Crystal  Symmetry  System  Method  Theoretical band gap [eV]
(001)-oriented tetragonal HfSnSe4 surface  I41/a  6.9 Å film  PBEsol  0.0